Calculated properties

With HSE06+D3(BJ), we obtain for monoclinic C6H2F4 (P2_1/c) (remark: doubtful) a hole mass (harmonic mean over directions) of 2.744 m_e.